Simulation summary

compound & symmetry & system & theory & remark & result & lab value \\
\hline
AgCd2GaSe4 & I-42m & - & r2SCAN+rVV10 & - & formation energy -0.62 eV/atom & - \\
TaWMo2Se8 & Imm2, no. 44 & aluminum substituting for molybdenum (Al_Mo), 1-in-4 replacement & HSE06+D3(BJ) & doubtful: the cells may differ in a second way, such as a distortion that only some of them made, so their differences needn't come from the stated change & density of states within about 0.4 eV of the Fermi level 0.333 states/eV per atom & - \\
UPd2Si2 & Fmmm, no. 69 & indium substituting for palladium (In_Pd), 1-in-12 replacement & DFT-PBEsol & - & lattice constant a 5.688 Å; lattice constant b 5.681 Å; lattice constant c 10.32 Å; mean distance from the doped site to its 4 nearest neighbours 2.615 Å; change in volume per atom 1.723 % & - \\
α-WB & I41/amd & - & DFT-PBEsol & - & formation energy -0.43 eV/atom & formation enthalpy -71.1 kJ/mol, or -0.368 eV/atom (tetragonal, 298 K) \\
YCu3O4 & Pm-3n & neutral C interstitial, 32-atom cell & LDA+U & - & density of states within about 0.4 eV of the Fermi level 0.343 states/eV per atom & - \\
Ti5MoC6 & C2/m & (010) surface, 13.7 Å film & MS-B86bl & doubtful: it includes the strain energy of another functional's geometry & surface energy 3.47 J/m2 & - \\
Y3NiIn2Ga3 & P-62m, no. 189 & (10-10) facet, 12.3 Å thick film & DFT-r2SCAN & - & density of states within about 0.2 eV of the Fermi level 0.516 states/eV per atom & - \\
ZrCoZn & P31m, no. 157 & - & r2SCAN+rVV10 & - & density of states within about 0.4 eV of the Fermi level 0.824 states/eV per atom & - \\
Ti2In5 & P4/mbm, no. 127 & (100) facet, 14.9 Å thick film & DFT-HSE06 & - & work function 3.90 eV & - \\
Ag4Cu & Cmcm, no. 63 & (001) facet, 4.0 Å thick film & EAM (force field) & - & surface energy 0.98 J/m2 & - \\
BaInP & P4/nmm, no. 129 & - & DFT-PBEsol & - & lowest optical phonon at the zone centre (negative if imaginary) 25.99 cm⁻¹ & - \\
W3GeSi5 & I4mm & (110) surface, 6.8 Å film & r2SCAN+SOC & - & work function 4.33 eV & - \\